First-principles data

| Compound | Space group | Case | Method | Remark | Result |
|---|---|---|---|---|---|
| RuTi | Pm-3m | Mo migration by the vacancy mechanism, on Ti's site, paired with a vacancy of Ti | PBEsol on r2SCAN geometries | not checked against measurements; activation energies built on it missed their lab check | 3D migration barrier 3.26 eV; highest transition-state energy among the impurity hops, referenced to the ground-state impurity–vacancy complex 3.26 eV |
| W(110) (clean surface) | - | reaction [C2H6N]* + HfCpCl3 → Cl* + [C2H6N]Hf(C5H5)Cl2 (HfCpCl3 = trichloro(cyclopentadienyl)hafnium) at a full inhibitor layer of bis(dimethylamino)dimethylsilane (bound by SiMe2(NMe2)2 → SiC4H12N* + C2H6N*; 1.3 per nm²), simulation cell cross-section 1.48 nm² | rev-vdW-DF2//r2SCAN+rVV10 | not checked against measurements; a higher saddle may lie on the way; from a constrained structure, not a true saddle; the top may be a constrained point on the way into the layer | apparent activation energy relative to the separated reactants 1.50 eV |
| dissociation of adsorbed CH₃Cl into adsorbed CH₃ and Cl on Si/Ti-terminated C54 TiSi₂(131) (a < b < c setting) | - | - | optB88-vdW//rev-vdW-DF2 | the same calculation in rev-vdW-DF2 missed its lab check | activation barrier relative to the adsorbed reactant 0.50 eV; apparent activation energy relative to the gas-phase reactant -0.47 eV |
| conversion of PtF₆* + SiH₃* into PtF₅* + SiH₃F* on the Si-terminated PtSi(011) slab (bulk cell with b < a < c) | - | - | harmonic transition-state theory on rev-vdW-DF2 | this method missed its lab check on barriers; no saddle, as the path falls straight to the products; further bonds break past the saddle | log10 k_fwd (s⁻¹ per site, unit coverages) at 200 °C 7.8; log10 k_fwd (s⁻¹ per site, unit coverages) at 300 °C 8.5; log10 k_fwd (s⁻¹ per site, unit coverages) at 400 °C 9.0; log10 of the reverse rate constant in s⁻¹ at 300 °C, per site at unit coverages -3.2 |
| SiHCl₃* → SiHCl₂* + Cl* step on the Si-terminated RhSi(011) slab (MnP prototype, axes b < a < c) | - | - | rev-vdW-DF2 | not checked against measurements | Δ_rE for separately adsorbed species -1.49 eV |
| amorphous Si₃N₄ surface with 4.3 F/nm² and 4.3 NH/nm² | - | etch step (*N)2SiF2 + HF(g) → (*N)SiF3 + *NH (HF breaking the Si-N back bond; once the site has reacted with 1 HF), Si site, starting coordination 2 F (1.58, 1.58 Å) + 2 N (1.72, 1.74 Å), rupture of the 1.72 Å bond, lateral cell area 1.16 nm² | rev-vdW-DF2//r2SCAN+rVV10 | r2SCAN+rVV10 missed its lab check on barriers; its edge-sharing tetrahedra may be unusually reactive; one patch of a glass that a learned potential made; one site of one small amorphous model; the surface is metastable, as it has a lower form | intrinsic activation barrier (referenced to the adsorbed reactants) 1.04 eV; E_TS (relative to separated reactants) 0.63 eV; reverse barrier height 1.54 eV |
| B4 zinc oxide | - | phosphorus atom occupying an oxygen lattice site (PO), charge 0, spin 1/2, about C1 symmetry, nucleus: O with 4 Zn at 1.96 to 1.99 Å, 3.29 Å from the atom with the most spin | HSE06 | - | site-projected net spin of p character (PAW sphere) 0.026 electrons |
| one Mo atom on free-standing monolayer 1H-WSe2 with a vacancy of one W and all its six Se neighbours | - | - | HSE06+rVV10 on r2SCAN+rVV10 geometries | the same calculation in r2SCAN+rVV10 missed its lab check; the empty opening is metastable | binding strength at the deepest site, measured from the isolated atom (positive if bound) 5.81 eV; saddle-point energy for permeation relative to the free atom -5.67 eV; relative energy of the deepest site (zero: adatom on pristine sheet) -5.05 eV; saddle-point energy for permeation through the sheet, relative to an adatom on the pristine sheet -4.92 eV |
| gaseous Me2S2 | - | name: dimethyl disulfide | ωB97M-V without VV10//ωB97X-D3(BJ) | not checked against measurements | rotationally averaged electronic polarisability in the static limit 10.5 Å³ |
| Si(111):H (one H per top Si atom) after 5.2 nm⁻² of the H is displaced by F | - | removal of one surface atom as SiF4(g), 1.15 nm^2 surface supercell | HSE06//r2SCAN+rVV10 | not checked against measurements; an upper bound | lowest-energy removal cost among the sites examined, any ligands taken off the surface 5.11 eV |
| reaction NH3* → NH2* + H* on Ru(0001) precovered with 1.3 dmbd per nm² | - | 1.59 nm² cell, dmbd: 2,3-dimethylbutadiene | optB88-vdW//rev-vdW-DF2 | not checked against measurements | Δ_rE for separately adsorbed species -0.24 eV |
| zirconium disilicide | Cmcm | substitutional H (H_Si) in the off-centre configuration, Si site, Wyckoff 4c, nearest neighbor Si, d_NN = 2.60 Å | LAK + defect scattering theory | not checked against measurements | isotropic average of the dilute-limit defect resistivity per at.% 27.7 μΩ cm per at.% |
| the reaction NH3* + F* → NH2* + HF* on N/Ti-terminated TiN(100) | - | - | optB88-vdW//rev-vdW-DF2 | the same calculation in rev-vdW-DF2 missed its lab check; freeing the products takes more than this barrier; a lower minimum lies just before the saddle; a reactant or product has no intact minimum | transition-state energy relative to the separately adsorbed reactants 1.83 eV |
| oxygen vacancy (V_O) in amorphous indium gallium zinc oxide with In:Ga:Zn = 3:1:1 | - | E_F at CBM, ½O₂ as reference state, 168-atom structure no. 7 | DD-PBE0 | a learned potential made the glass; not checked against measurements | min. E_f over sites (charge state +2) 2.28 eV; min. E_f over sites (charge state 0) 2.37 eV |
| carbon | P6₃/mmc | layered graphitic form, fully relaxed shear deformation on the (0001)[11̄00] slip system | r2SCAN+rVV10 | past the peak, where the crystal may have given way | strain energy at 7% shear strain 0.5 meV atom⁻¹ |
| amorphous Al₂O₃ film on amorphous In₃GaZn₂O₈ | - | Zn atom (bonded to 4 O at 1.90 to 2.29 Å; 2.2 Å from the defect's centre; 3.3 Å into the amorphous In3GaZn2O8 from the interface) at an O vacancy (charge +2; 2.8 Å into the amorphous In3GaZn2O8 from the interface) in a stack | PBEsol ΔSCF on HSE06 geometries | atoms' shifts narrowly missed their lab check; one small model of the interface; includes a wider rearrangement of the stack; atoms move off their sites | Zn 2p core-level shift with respect to the mean binding energy in the interior of a-In₃GaZn₂O₈ without the defect 0.92 eV; zinc 2p chemical shift excluding final-state screening, referred to the average photoemission line inside the amorphous In₃GaZn₂O₈ film without the defect 0.91 eV; Zn 2p final-state shift, referenced to the mean peak position in the interior of the pristine amorphous In₃GaZn₂O₈ 0.01 eV |
| interstitial H near the interface of Si₃N₄ on the polar faces of Al₀.₂₅Ga₀.₇₅N | - | 1.4 Å into the amorphous Si3N4 from interface 1, the metal face, (0001), of Al0.25Ga0.75N against Si3N4, bonded to 1 N at charge +1, bonded to 1 Si at charge -1 | HSE06 | one site in one model; the H stays a proton, with its electrons on the stack's own atoms; this method missed its lab check | 69Ga isotropic hyperfine interaction at the main spin-bearing atom, charge state 0 3302.9 MHz |
| Si-doped polar orthorhombic (Pca2_1) ZrO₂ with Si on 3.12% of the cation sites and uncompensated vacancies on 1.56% of the O sites | - | no applied stress, one quasirandom Zr₃₁SiO₆₃ supercell, single-domain homogeneous reversal, Pbcm-mediated, O crossing from one side of the cation planes to the other | HSE06 on r2SCAN+rVV10 geometries | - | calculated VBM–CBM gap (at the transition state) 1.93 eV |
| isolated B⁰–Xe⁰ atom pair | - | lowest-energy state found, with respect to the isolated atoms | scalar-relativistic MP2 | not checked against measurements; less sure, as one determinant describes the pair poorly | interaction energy ΔE_int at 0.2 Å 5205.9 eV; interaction energy ΔE_int at 0.7 Å 224.6 eV |
| bare RuAl(110) | - | surface Ru atom (bonded to 6 Al and 4 Ru, and to C of the adsorbate; 0.1 Å above the adsorbate-free surface's top heavy atom) beside intact adsorbed CO, coverage 1.00 per nm² | PBEsol ΔSCF on r2SCAN+rVV10 geometries | its lab check passed, but had no case like this; its calibration, in a metal, may not carry over | E_B(Ru 3d5/2) (E_F = 0, calibrated to one experimental line) 279.20 eV |
| gaseous In(OiPr) | - | name: isopropoxoindium | r2SCAN-D4//ωB97X-D3(BJ) | not checked against measurements | IP_vert 8.27 eV; adiabatic ionization energy (AIE) 8.11 eV; adiabatic electron affinity (AEA) 0.35 eV; vertical detachment energy (VDE) of the anion 0.41 eV |
| wurtzite aluminum nitride | - | carbon atom occupying an aluminum lattice site (CAl), charge +2, spin 1/2, about Cs symmetry, nucleus: Al with 4 N at 1.86 to 1.88 Å, 1.88 Å from the atom with the most spin, mean of 2 alike | HSE06 | the isotropic part lacks core polarization | a_iso(²⁷Al) -28.9 MHz; ²⁷Al dipolar hyperfine coupling b (A_∥ = a_iso + 2b) 1.25 MHz |
| α-quartz SiO2(0001) with 9.7 geminal silanols per nm² | - | band of the Si-O stretch of OH bonded to Si (mixed with the motion of the slab's own bonds; the lower in wavenumber of 2 such; one mode per cell), supercell cross-section 1.4 nm² | PBEsol | not checked against measurements; less sure, as it couples to atoms that were held; rough, from few k-points | IR intensity per cell summed over both in-plane directions 1200 km/mol |
| monoclinic (P21/c) ZrO2 with Ga on 6.25% of the cation sites, Sc on 6.25% of the cation sites and compensating vacancies on 3.12% of the O sites | - | stress-free, one quasi-random Zr28Ga2Sc2O62 cell | r2SCAN | not checked against measurements | short lattice constant of the pseudocubic cell 5.162 Å; b_pc (a_pc ≤ b_pc ≤ c_pc) 5.187 Å; largest of the three pseudocubic cell lengths 5.313 Å |
| zinc-blende InP | F-43m | Li on In's site, net spin 1 μB at charge -1 and 0 μB at charge -2 | DD-r2SCAN | such values missed their lab check | 1D effective phonon energy ħΩ, charge -1, -1/-2 CCD 8 meV; reorganization energy in charge state -2, from the optimized geometry of charge state -1 0.20 eV; electron–phonon coupling strength (Huang–Rhys factor) in charge state -2, from the geometry of charge state -1 11; 1D effective phonon energy ħΩ, charge -2, -1/-2 CCD 17 meV; PL FWHM (0 K, electron capture, initial charge -1) 0.19 eV |
| polar o-HfO₂ with 6.25% of the cations replaced by Gd and 1.56% of the O sites left vacant as compensation | - | ε_biax = -1%, (111) film, one Hf₃₀Gd₂O₆₃ SQS, monodomain, axes: 1 long, 3 along P (P = 0 in fluorite) | PBEsol | not checked against measurements | effective thin-film piezoelectric coefficient d33,f (substrate-clamped, along the surface normal) -2.52 pm/V |
| Σ9 (221)[1-10] symmetric tilt grain boundary in bcc Mo | - | - | r2SCAN | - | smallest distance between two Mo atoms 2.41 Å |
| O vacancy with added N near the amorphous Al₂O₃/amorphous InGaZn₄O₇ interface | - | within non-crystalline Al₂O₃, 1.9 Å from interface no. 1 | HSE06 | one site in one model; a metastable level; includes a wider rearrangement of the stack; this method missed its lab check | E_t − E_v (+4/+3), a-InGaZn₄O₇ 1.87 eV |
| substitutional nitrogen impurity (N_O) in low-density (4.75 g cm⁻³) amorphous InGaZnO₄ | - | charge +1, as N bonded to an O, with O bonded to Ga at 1.85 Å, Zn at 2.03 Å, and N bonded to Ga at 1.96 Å, Zn at 2.02 Å, In at 2.27 Å | r2SCAN | a learned potential made the glass | r(O–N) 1.494 Å; highest defect-mode frequency in the harmonic, fixed-host approximation 854 cm^-1; AIM charge q(O) of that atom -0.90 e; AIM charge q(N) of that atom -0.88 e |
| amorphous In-Zn oxide (In:Zn = 5:1) | - | O atom (bonded to 4 In; 2.39 Å from the defect) at an O vacancy holding one H (charge +1; as H on metal; the missing O was bonded to 4 In; nearest metals In at 2.2 Å, In at 2.3 Å, In at 2.5 Å, In at 2.7 Å and Zn at 2.9 Å) | r2SCAN | such values missed their lab check; a learned potential made the glass | ¹⁷O NMR quadrupolar coupling parameter C_Q 2.43 MHz; quadrupolar asymmetry 0.41 |
| Al3Lu | Pm-3m | 0.2 at.% excess Lu | r2SCAN + dilute-defect thermodynamics | this method missed its lab check on diffusion in compounds | effective activation energy for Al vacancy-mediated diffusion at 300 °C (formation + migration) 1.68 eV; total effective activation energy Q for diffusion by the Lu antisite/vacancy defect pair at 300 °C, sum of formation and migration terms 1.70 eV; apparent activation energy for interstitial-mediated diffusion at 300 °C, Al interstitial, formation plus migration 2.71 eV |
| tantalum carbide | Fm3̄m | copper atom occupying a tantalum lattice site (CuTa) | r2SCAN | - | Bader charge on Cu 0.67 e; magnetic moment on the Cu atom 0.0 Bohr magnetons; trace of the relaxation volume tensor -0.3 Å³; shortest Cu-C interatomic distance 2.11 Å |